{"compound": "ZrCuSi2", "space_group": "P4/nmm", "method": "DFT (PBE)", "density of states within about 0.2 eV of the Fermi level [states/eV per atom]": 0.405}
{"compound": "Ge2 Si4 W3", "system": "(100) film, thickness ≈ 12 Å, indexed as {112} in the underlying tetragonal cell, Pt substituted for the outermost Si", "method": "DFT (PBE)", "density of states within about 0.2 eV of the Fermi level [states/eV per atom]": 0.545}
{"compound": "monoclinic Ge1 Nb1 Si1 Ti1", "space_group": "Cm", "system": "(0 1 0) face, 7.2 Å thin film", "method": "DFT (r2SCAN)", "density of states within about 0.2 eV of the Fermi level [states/eV per atom]": 0.650}
{"compound": "hexagonal Ge2 Ta1", "space_group": "P6_222", "system": "(0001) face, 13.6 Å thin film", "method": "DFT (r2SCAN)", "density of states within about 0.2 eV of the Fermi level [states/eV per atom]": 0.591}
{"compound": "brucite-type H2CoO2", "system": "sheet, 1 monolayer", "method": "rev-vdW-DF2", "remark": "doubtful: the average over energy may be far from the value at the Fermi level itself, and can even change the other way", "density of states within about 0.2 eV of the Fermi level [states/eV per atom]": 0.855}
{"compound": "trigonal C1 N2 V2 Zr1", "space_group": "P3m1", "system": "(11-20) face, 9.1 Å thin film", "method": "DFT (PBE)", "density of states within about 0.2 eV of the Fermi level [states/eV per atom]": 0.540}
{"compound": "MgSc2Ga2", "space_group": "P4/mbm", "system": "(100) surface, 3.6 Å film", "method": "DFT (PBEsol)", "density of states within about 0.2 eV of the Fermi level [states/eV per atom]": 1.268}
{"compound": "orthorhombic Pd1 Sn4", "space_group": "Ccce", "system": "(0 0 1) face, 6.5 Å thin film", "method": "DFT (PBE)", "remark": "doubtful", "density of states within about 0.2 eV of the Fermi level [states/eV per atom]": 0.525}
{"compound": "trigonal Pt2 S2 Se1 Te1", "space_group": "P3m1", "system": "sheet, 2-layer stack", "method": "PBE+D3(BJ)", "remark": "doubtful", "density of states within about 0.2 eV of the Fermi level [states/eV per atom]": 0.172}
{"compound": "orthorhombic ordered Ta0.5Nb0.5", "space_group": "Cmmm", "system": "(0 1 0) face, 9.3 Å thin film", "method": "DFT (PBEsol)", "density of states within about 0.2 eV of the Fermi level [states/eV per atom]": 1.239}
{"compound": "FeS", "space_group": "P4/nmm", "system": "sheet, 3 layers", "method": "DFT (LDA)", "remark": "doubtful", "density of states within about 0.2 eV of the Fermi level [states/eV per atom]": 0.535}
{"compound": "monoclinic Ge2 Ir1 Ni1 Pd2", "space_group": "P2_1/m", "system": "(0 1 0) face, 3.8 Å thin film", "method": "DFT (r2SCAN)", "density of states within about 0.2 eV of the Fermi level [states/eV per atom]": 0.663}
{"compound": "cubic Ag1 Sn2", "space_group": "Fm-3m", "system": "(1 1 1) face, 3.9 Å thin film", "method": "DFT (PBE)", "remark": "doubtful", "density of states within about 0.2 eV of the Fermi level [states/eV per atom]": 0.568}
{"compound": "cubic Ba1 O6 Pb1 S1", "space_group": "F-43m", "method": "DFT (PBEsol)", "density of states within about 0.2 eV of the Fermi level [states/eV per atom]": 1.255}
{"compound": "hcp Sc", "space_group": "P6_3/mmc", "system": "(0001) face, 10.2 Å thin film", "method": "DFT (PBE)", "density of states within about 0.2 eV of the Fermi level [states/eV per atom]": 2.648}
{"compound": "Cd1 Sb2 Sn1", "system": "(11-20) film, thickness ≈ 7 Å, indices referred to the ordered cell, As substituted for the outermost Sb", "method": "DFT (PBEsol)", "remark": "doubtful: the k-mesh, or the interpolation on it, may be too coarse", "density of states within about 0.2 eV of the Fermi level [states/eV per atom]": 0.485}